| Formula | Space group | Case | Method | Effective mass of electrons [m0] |
|---|---|---|---|---|
| Ge5H10N2Te2 | C2/c | at 6 GPa | rVV10 | 0.55 |